{"formula": "Al3GaP2As2", "sg": "P3m1, No. 156", "case": "(11-20)-oriented surface, 5.9-Å-thick slab", "xc": "PET-MAD-S 1.6 (machine-learned potential)", "surface energy [J/m2]": 0.84}
{"formula": "FeUSi", "sg": "Pnma, No. 62", "case": "(010)-oriented surface, 5.8-Å-thick slab", "xc": "SOGGA", "remark": "doubtful: it includes the strain energy of another functional's geometry", "surface energy [J/m2]": 2.32}
{"formula": "ZnHf2", "sg": "I4/mmm, No. 139", "case": "(100)-oriented surface, 8.0-Å-thick slab", "xc": "HSE06", "remark": "doubtful: it includes the strain energy of another functional's geometry", "surface energy [J/m2]": 2.08}
{"formula": "Sc2S", "sg": "P4/nmm, No. 129", "case": "(100)-oriented surface, 10.8-Å-thick slab", "xc": "SevenNet-l3i5 (machine-learned potential)", "surface energy [J/m2]": 1.04}
{"formula": "Ga2Nb3Ti", "sg": "Cmmm, No. 65", "case": "(100)-oriented surface, 10.7-Å-thick slab", "xc": "vdW-DF2", "remark": "doubtful: it includes the strain energy of another functional's geometry", "surface energy [J/m2]": 1.55}
{"formula": "AlAsO4", "sg": "Cmmm", "case": "(100) surface, 6.0 Å film", "xc": "HSE12", "remark": "doubtful: it includes the strain energy of another functional's geometry", "surface energy [J/m2]": 2.33}
{"formula": "CoNi2Zn", "sg": "R-3m", "case": "(11-20) surface, 6.3 Å film", "xc": "PBEsol", "surface energy [J/m2]": 2.24}
{"formula": "AuV4AsN2", "sg": "P-6m2, No. 187", "case": "(11-20)-oriented surface, 6.0-Å-thick slab", "xc": "r2SCAN", "surface energy [J/m2]": 1.81}
{"formula": "Ga2AgSc2", "sg": "P4/mbm, No. 127", "case": "(100)-oriented surface, 10.1-Å-thick slab", "xc": "LDA", "remark": "doubtful: it includes the strain energy of another functional's geometry", "surface energy [J/m2]": 1.79}
{"formula": "PdAuBi4", "sg": "P21/c", "case": "(001) surface, 10.2 Å film", "xc": "r2SCAN", "surface energy [J/m2]": 0.35}
{"formula": "TlAcSe2", "sg": "R-3m, No. 166", "case": "(10-10)-oriented surface, 13.0-Å-thick slab", "xc": "HSE06", "surface energy [J/m2]": 0.55}
{"formula": "NiCo3", "sg": "P6_3/mmc, No. 194", "case": "(0001)-oriented surface, 7.9-Å-thick slab", "xc": "PET-OMat-S (machine-learned potential)", "surface energy [J/m2]": 2.13}
{"formula": "PdPt5", "sg": "P4/mmm, No. 123", "case": "(110)-oriented surface, 3.9-Å-thick slab", "xc": "HSE06", "remark": "doubtful: it includes the strain energy of another functional's geometry", "surface energy [J/m2]": 2.00}
{"formula": "CoSc2As", "sg": "Amm2, No. 38", "case": "(110)-oriented surface, 7.8-Å-thick slab", "xc": "PBEsol", "surface energy [J/m2]": 1.31}
{"formula": "Hg2MgS3", "sg": "Imm2, No. 44", "case": "(010)-oriented surface, 6.1-Å-thick slab", "xc": "r2SCAN", "surface energy [J/m2]": 0.31}
{"formula": "double perovskite RhZnLa2O6", "case": "(010)-oriented surface, 11.3-Å-thick slab", "xc": "SOGGA", "remark": "doubtful: it includes the strain energy of another functional's geometry", "surface energy [J/m2]": 1.26}